Formula	Space group	System	Method	Remark	Result
intermetallic PtNi₆ (112̄0) surface	R3̄m, #166	5.1 Å slab	PBEsol	-	γ_surf 2.48 J m-2
Ag₂GeSbS₄	Pmn2₁, #31	As dopant on a S site (As_{S}) (site 2 of 3), 1/16 substitution	r2SCAN	doubtful: the cells may differ in a second way, such as a distortion that only some of them made, so their differences needn't come from the stated change	substitution energy E_sub 0.47 eV
intermetallic Y₂CuGa (110) surface	Fm3̄m, #225	9.9 Å slab	HSE06	-	calculated bandgap energy 0.00 eV
Na₃BrI₂ (110) surface	I4/mmm, #139	12.6 Å slab	BLYP	-	conduction band minimum below the vacuum level 2.04 eV
ordered AlTe₀.₇₅S₀.₂₅	Pm3̄m, #221	-	r2SCAN	-	ρ 4.677 g/cm3; mean nearest-neighbour (NN) spacing 2.852 Å; unit-cell edge length a 5.704 Å; average distance from Te to its 6 nearest neighbors 2.852 Å; average distance from S to its 6 nearest neighbors 2.852 Å
Zr4BTe4	C2/m	(010) surface, 5.6 Å film	HSEsol	-	calculated bandgap energy 0.00 eV
FrAuI₂Cl (100) surface	I4/mmm, #139	4.1 Å slab	HSE06	-	γ_surf 0.10 J m-2
Sr2Rh3Sn	R-3m	Ca substituting for Sr, 1 in 8	PBEsol	-	substitution energy E_sub -0.29 eV
intermetallic VMo₂ (001) surface	Cmcm, #63	13.0 Å slab	GAM	-	calculated bandgap energy 0.00 eV
Sc₂BiSbO₈	Cmmm, #65	-	HISS	-	calculated bandgap energy 3.19 eV
barium palladium oxide BaPd₃O₄	Pm3̄n, #223	-	HSE06	doubtful	calculated bandgap energy 0.24 eV
intermetallic Y₂RhGa₆	P3̄, #147	neutral N at an interstitial site (Nᵢ), 27-atom supercell	PBEsol	-	density of states within about 0.4 eV of the Fermi energy 0.418 states/eV per atom
GaBAs2	P3m1	(11-20) surface, 14.6 Å film	HSE06	-	ionization energy 4.65 eV
intermetallic Y₂MnGa₃ (101̄0) surface	P6₃/mmc, #194	14.3 Å slab	HSEsol	-	net spin moment 0.63 μ_B/atom
La4PdSeSO	P-1	-	r2SCAN	doubtful: it includes the strain energy of another functional's geometry	enthalpy of formation -2.00 eV/atom
Al₆P₃As₂Sb	Cm, #8	neutral Sb antisite on the Al site (Sb_{Al}) (site 2 of 6), 72-atom supercell, elemental reference states	HSE06	-	E_f 3.01 eV